First-principles data

Compound & Symmetry & Functional & Remark & net magnetic moment μ [Bohr magnetons per atom] \\
\hline
Sb$_{2}$SiO$_{5}$ & Cmc2$_{1}$ & HSEsol & - & 0.00 \\
La$_{4}$Y$_{8}$Ni$_{8}$Cu$_{4}$Si$_{20}$SeS$_{3}$ & Fmm2 & DFT (r2SCAN) & - & 0.00 \\
LaPd$_{2}$Ga$_{3}$ & P6/mmm & DFT-PBEsol & - & 0.00 \\
LaTa$_{2}$W$_{2}$O$_{11}$ClF & P2$_{1}$/m & r2SCAN+D4 & the magnetic order is undecided & 0.03 \\
Bi$_{4}$Si$_{3}$Se$_{12}$ & I$\bar{4}$3d & r2SCAN+rVV10 & - & 0.00 \\
Th$_{3}$Pd$_{20}$Ge$_{6}$ & Fm$\bar{3}$m & DFT (r2SCAN) & - & 0.00 \\
Ti$_{5}$W$_{4}$Al$_{2}$B$_{4}$C$_{5}$ & P6$_{3}$/mmc & DFT-PBEsol & - & 0.00 \\
Mn3V3O8 & C2/m & DFT (r2SCAN) & - & 0.29 \\
LaAl$_{3}$ & Cmcm & DFT (r2SCAN) & - & 0.00 \\
HgBeF$_{4}$ & I4$_{1}$/a & DFT (r2SCAN) & - & 0.00 \\
Cu14Hg6CdIn13BS35 & P1 & r2SCANh & - & 0.00 \\
KPb$_{5}$ScO$_{12}$ & C2/m & r2SCAN+rVV10 & - & 0.00 \\
CaAuSb & P63mc & DFT (r2SCAN) & - & 0.00 \\
Ti$_{3}$Hg$_{4}$B$_{4}$ & P$\bar{3}$m1 & r2SCAN+rVV10 & - & 0.00 \\
Cs3Ba2TaO6 & C2/m & r2SCAN+rVV10 & - & 0.00 \\
PuB$_{2}$O$_{6}$ & C2/c & r2SCAN+rVV10 & the magnetic order is undecided & 0.22 \\
Zr$_{2}$Se & P4/nmm & DFT (r2SCAN) & the magnetic order is undecided & 0.00 \\
Ba2CeCu4O8 & Cmmm & DFT (r2SCAN) & - & 0.00 \\
Co$_{2}$ZnAl & Fm$\bar{3}$m & DFT (r2SCAN) & - & 0.00 \\
CsRbTlAlS4 & C2, #5 & DFT (r2SCAN) & - & 0.00 \\
Ti$_{5}$Os$_{2}$O$_{2}$ & P4/mmm & DFT (r2SCAN) & - & 0.00 \\
TiNb$_{2}$Co$_{2}$NiSi$_{3}$ & P3m1 & DFT (r2SCAN) & - & 0.00 \\
perovskite GdScO$_{3}$ & - & DFT (r2SCAN) & - & 0.00 \\
BaTh(BO3)2 & R-3 & DFT (r2SCAN) & - & 0.00 \\
SrNdCu$_{4}$ & C2/m & DFT (r2SCAN) & 4f moments left out & 0.00 \\
Li$_{15}$CuNi$_{4}$(PO$_{4}$)$_{8}$ & P1 & r2SCAN+U & the magnetic order is undecided & 0.13 \\
RhPd$_{3}$In$_{3}$Ga & P4/nmm & DFT (r2SCAN) & - & 0.00 \\
ilmenite-type CdTiO$_{3}$ & - & DFT (r2SCAN) & - & 0.00 \\
Sr$_{2}$Ca$_{2}$PtSbTe$_{3}$ & P6$_{3}$/mmc & DFT (r2SCAN) & - & 0.00 \\
Cu$_{2}$SiSe$_{3}$ & Cc & r2SCAN+rVV10 & - & 0.00 \\
CsLiPt$_{8}$Cd$_{2}$In$_{13}$ & P$\bar{4}$m2 & r2SCAN+rVV10 & - & 0.00 \\
Ti4Ru7As6 & Im-3m & DFT (r2SCAN) & the magnetic order is undecided & 0.00 \\